First-principles data

At the rVV10 level, PbBrI (R-3m, No. 166) (at 1 GPa) shows a volume of 37.2 A^3/atom.